Calculated properties

hydroxylated m-ZrO2(-111) at a bridging OH coverage of 4.5 nm⁻², C atom (in C2F3O2; bonded to 2 O and C) of reacted CF3COOH (split into C2F3O2 (on Zr) and H (on O)), 0.75 nm⁻² coverage by r2SCAN+rVV10 (remark: other products may be lower) -> minimum C–O bond length 1.23 Å, length of the longest carbon–oxygen bond 1.26 Å, C–C bond length 1.55 Å, perpendicular height above the outermost heavy atom of the adsorbate-free substrate 1.2 Å
Mo(110), with half a layer of O in threefold hollows (2×1), C atom (in C2F3O2; bonded to 2 O and C) of reacted CF3COOH (split into C2F3O2 (on Mo) and H (on Mo)), coverage 0.89 per nm² by r2SCAN+rVV10 (remark: other products may be lower) -> minimum C–O bond length 1.19 Å, length of the longest carbon–oxygen bond 1.35 Å, C–C bond length 1.54 Å, perpendicular height above the outermost heavy atom of the adsorbate-free substrate 1.7 Å
clean NiSi(010) (Pnma setting, b the shortest axis), C atom (bonded to 2 O and C, and to Si of the surface) of intact adsorbed CF3COOH, 0.89 nm⁻² coverage by r2SCAN+rVV10 (remark: the thin slab distorts; the surface is metastable, as it has a lower form; at best metastable, as a reacted form is lower) -> minimum C–O bond length 1.38 Å, length of the longest carbon–oxygen bond 1.45 Å, C–C bond length 1.53 Å, C–Si bond length to the surface 2.00 Å, perpendicular height above the outermost heavy atom of the adsorbate-free substrate 1.7 Å
dehydrated a-SiO2 surface carrying free OH groups (1.4 per nm²) alongside strained, exposed Si atoms, C atom (in C2H3O2; bonded to 2 O and C) of reacted acetic acid (split into C2H3O2 (on Si) and H (on O)), 0.69 nm⁻² coverage by r2SCAN+rVV10 (remark: one small patch, and a learned potential made the glass; the surface is metastable, as it has a lower form; other products may be lower) -> minimum C–O bond length 1.21 Å, length of the longest carbon–oxygen bond 1.36 Å, C–C bond length 1.49 Å, perpendicular height above the outermost heavy atom of the adsorbate-free substrate 1.0 Å
amorphous HfO2 with 6.7 OH groups/nm², C atom (bonded to 2 O and C) of intact adsorbed tBuCOOH, 0.84 nm⁻² coverage by r2SCAN+rVV10 (remark: one small patch, and a learned potential made the glass; at best metastable, as a reacted form is lower) -> minimum C–O bond length 1.24 Å, length of the longest carbon–oxygen bond 1.30 Å, C–C bond length 1.52 Å, perpendicular height above the outermost heavy atom of the adsorbate-free substrate -0.7 Å
adsorbate-free Ru (0001) facet, C atom (in CHO2; bonded to 2 O, and to Ru of the surface) of reacted HCOOH (split into CHO2 (on Ru) and H (on Ru)), 0.99 nm⁻² coverage by r2SCAN+rVV10 (remark: other products may be lower) -> minimum C–O bond length 1.26 Å, length of the longest carbon–oxygen bond 1.33 Å, C–Ru bond length to the surface 2.03 Å, perpendicular height above the outermost heavy atom of the adsorbate-free substrate 1.9 Å
bare Co(0001), C atom (bonded to 2 O and C) of intact adsorbed acetic acid, coverage 1.19 per nm² by r2SCAN+rVV10 -> minimum C–O bond length 1.25 Å, length of the longest carbon–oxygen bond 1.30 Å, C–C bond length 1.48 Å, perpendicular height above the outermost heavy atom of the adsorbate-free substrate 2.9 Å
clean (100) surface of TiN, C atom (in C3H5O2; bonded to 2 O and C) of reacted EtCOOH (split into C3H5O2 (on Ti) and H (on Ti)), 0.86 nm⁻² coverage by r2SCAN+rVV10 (remark: other products may be lower) -> minimum C–O bond length 1.26 Å, length of the longest carbon–oxygen bond 1.27 Å, C–C bond length 1.51 Å, perpendicular height above the outermost heavy atom of the adsorbate-free substrate 2.6 Å
bare RuAl(110), C atom (bonded to 2 O and C, and to Ru of the surface) of intact adsorbed acetic acid, coverage 1.00 per nm² by r2SCAN+rVV10 -> minimum C–O bond length 1.35 Å, length of the longest carbon–oxygen bond 1.44 Å, C–C bond length 1.50 Å, C–Ru bond length to the surface 2.09 Å, perpendicular height above the outermost heavy atom of the adsorbate-free substrate 2.0 Å
Si(100)-(2×1):H,OH with one of each on every dimer and all OH along the same edge of the row, C atom (in CO2; bonded to 2 O, and to Si of the surface) of reacted CO2 (inserted into a surface Si-Si bond), 0.85 nm⁻² coverage by r2SCAN+rVV10 (remark: other products may be lower) -> minimum C–O bond length 1.21 Å, length of the longest carbon–oxygen bond 1.36 Å, C–Si bond length to the surface 1.93 Å, perpendicular height above the outermost heavy atom of the adsorbate-free substrate -0.3 Å
Ir(111), with a quarter layer of O in fcc hollows (2×2), C atom (in C2F3O2; bonded to 2 O and C) of reacted CF3COOH (split into C2F3O2 (on Ir) and H (on O)), coverage 0.98 per nm² by r2SCAN+rVV10 (remark: other products may be lower) -> minimum C–O bond length 1.25 Å, length of the longest carbon–oxygen bond 1.26 Å, C–C bond length 1.54 Å, perpendicular height above the outermost heavy atom of the adsorbate-free substrate 1.4 Å
CoSi2(111) without adsorbates, its outer trilayer consisting of one Co plane between two Si planes, C atom (bonded to 2 O and C) of intact adsorbed EtCOOH, 0.91 nm⁻² coverage by r2SCAN+rVV10 (remark: at best metastable, as a reacted form is lower) -> minimum C–O bond length 1.26 Å, length of the longest carbon–oxygen bond 1.29 Å, C–C bond length 1.49 Å, perpendicular height above the outermost heavy atom of the adsorbate-free substrate 2.7 Å
clean β-Si3N4(0001) surface, C atom (bonded to 2 O and C, and to N of the surface) of intact adsorbed acetic acid, 0.67 nm⁻² coverage by r2SCAN+rVV10 (remark: the surface is metastable, as it has a lower form; at best metastable, as a reacted form is lower) -> minimum C–O bond length 1.38 Å, length of the longest carbon–oxygen bond 1.39 Å, C–C bond length 1.52 Å, C–N bond length to the surface 1.52 Å, perpendicular height above the outermost heavy atom of the adsorbate-free substrate 1.1 Å
bare Ge(100) p(2×2) surface with tilted dimers, C atom (bonded to 2 O and C) of intact adsorbed acetic acid, 0.78 nm⁻² coverage by r2SCAN+rVV10 -> minimum C–O bond length 1.24 Å, length of the longest carbon–oxygen bond 1.30 Å, C–C bond length 1.49 Å, perpendicular height above the outermost heavy atom of the adsorbate-free substrate 2.3 Å
adsorbate-free Cu (111) facet, C atom (bonded to 2 O and C) of intact adsorbed tBuCOOH, 1.14 nm⁻² coverage by r2SCAN+rVV10 -> minimum C–O bond length 1.23 Å, length of the longest carbon–oxygen bond 1.32 Å, C–C bond length 1.51 Å, perpendicular height above the outermost heavy atom of the adsorbate-free substrate 3.0 Å